First-principles data

Compound, Symmetry, Case, Method, Result
Ge2Si7C3, "Cm, #8", -, N12, density of states within about 0.4 eV of the Fermi energy 0.108 states/eV per atom
Cu5Mo, "P-62m, #189", lattice fixed to that of MoPd5, r²SCAN, density of states within about 0.2 eV of the Fermi energy 0.644 states/eV per atom; GH 29.02 GPa; Hill Young's modulus EH 73.34 GPa; C11 84.42 GPa; C12 37.44 GPa; C13 24.50 GPa
lutetium trifluoride, "Pm-3m, #221", "ε_[001] = -1.2%, uniaxial", AM05, theoretical bandgap energy 6.37 eV
Gd3HfO, P-4m2, -, r²SCAN, bulk modulus K 68 GPa